{"compound": "reaction of gaseous MoCl4 with 4 SiH2I2(g) to give solid MoSi2, 2 SiCl2(g) and 8 HI(g)", "method": "optB88-vdW//rev-vdW-DF2", "remark": "this method missed its lab check, putting depositions too far uphill", "electronic energy of reaction [eV]": 4.38, "Gibbs reaction energy at 200 °C, all gases at 1 bar each [eV]": 1.07, "Gibbs reaction energy at 300 °C, all gases at 1 bar each [eV]": 0.47, "Gibbs reaction energy at 400 °C, all gases at 1 bar each [eV]": -0.13}
{"compound": "Si-Si bond cleavage in SiF3-Si(OH)3 (a cluster model of silicon) by F⁻ in aqueous solution", "system": "3 further explicit waters, etchant at 1 mol/L, associative path", "method": "r2SCAN-D4/SMD//B3LYP-D4", "remark": "this method missed its lab check", "Gibbs free energy of TS4 relative to the separated reactants (Si-O formation, H transfer) at 25 °C [kJ mol⁻¹]": 57.6, "ΔG(INT4) vs. separated reactants, bond cleaved and new group bound to the center, 25 °C [kJ mol⁻¹]": 19.6, "free energy at 25 °C of the 5th transition state, with 2 H transfers, taking the separated reactants as zero [kJ mol⁻¹]": 18.1, "G(product complex) − G(separated reactants) at 25 °C [kJ mol⁻¹]": -165.2}
{"compound": "low-cristobalite SiO2(101) carrying 4.9 single silanol (≡Si–OH) sites per nm²", "system": "etch step (*CH2)SiF(CH3)2 + HF(g) → *CH3 + SiF2(CH3)2(g) (HF breaking the last Si-C back bond), 1.63 nm² cell", "method": "r2SCAN+rVV10", "calculated pre-reaction bandgap of the thin slab with surface states [eV]": 6.52, "calculated electronic gap of the thin slab model at the TS geometry, counting surface states [eV]": 6.65, "calculated electronic gap of the thin product slab (surface states included, no gas-phase products present) [eV]": 6.63}
{"compound": "the gas-phase dissociative ionization e⁻ + W(NMe2) → W + NMe2⁺ (rearranged) + 2 e⁻", "method": "PBE0-D3(BJ)//ωB97X-D3(BJ)", "remark": "not checked against measurements; includes a large, rough spin-orbit shift; a ground state's spin is unsure", "thermochemical threshold E_th(0 K) [eV]": 9.02}
{"compound": "Si-Ge bond breaking by H2O, with assistance from NH3, in the water-solvated Si(OH)3-GeH3 cluster model of SiGe", "system": "3 further explicit waters, etchant at 1 mol/L, an alternative to the lowest path found, associative path", "method": "r2SCAN-D4/SMD//B3LYP-D4", "remark": "this method missed its lab check; ωB97M-V's barriers for Ge and SiGe are far above those from measured etch rates", "ΔG‡(25 °C, largest rise from reactants or any earlier minimum) [kJ mol⁻¹]": 51.8}
{"compound": "Si–H oxidation in Si(SiH3)2F–H (Si model cluster) by ClO⁻(aq)", "system": "3 further explicit waters, etchant at 1 mol/L, multistep oxidation", "method": "PBE0-D3(BJ)/SMD//B3LYP-D4", "remark": "this method missed its lab check; no saddle was found, so a constrained structure stands in for it", "free energy of the Si–O bond-forming transition state TS1 relative to the isolated reactants at 25 °C [kJ mol⁻¹]": 40.6}
{"compound": "HfSiO4", "space_group": "I41/amd", "system": "Si on Hf's site, net spin 2 μB at charge +2 and 1 μB at charge +1", "method": "HSE06", "remark": "the same atoms are lower as another defect; such values missed their lab check", "Franck–Condon energy E_FC in final charge state +2, from the ground-state geometry of initial charge state +1 [eV]": 0.83, "HR factor, q = +2, starting at the q = +1 geometry": 21, "effective vibrational energy ħΩ of the charge +2 state along the +2/+1 configuration coordinate [meV]": 30, "Franck–Condon energy E_FC in final charge state +1, from the ground-state geometry of initial charge state +2 [eV]": 1.11, "HR factor, q = +1, starting at the q = +2 geometry": 26, "effective vibrational energy ħΩ of the charge +1 state along the +2/+1 configuration coordinate [meV]": 36}
{"compound": "vapor-phase conversion of Co(CO)3 into CoH(CH3O)(CO)3 via CH3OH oxidative addition", "method": "transition-state theory with Eckart tunneling on ωB97M-V//ωB97X-D3(BJ)", "remark": "this method missed its lab check on rates; may be far slower at low pressure", "log10 of the fraction of collisions leading to reaction at 100 °C (high-pressure limit)": -17.7, "log10 of the fraction of collisions leading to reaction at 200 °C (high-pressure limit)": -15.0, "log10 of the fraction of collisions leading to reaction at 300 °C (high-pressure limit)": -13.1, "log10 of the fraction of collisions leading to reaction at 400 °C (high-pressure limit)": -11.8}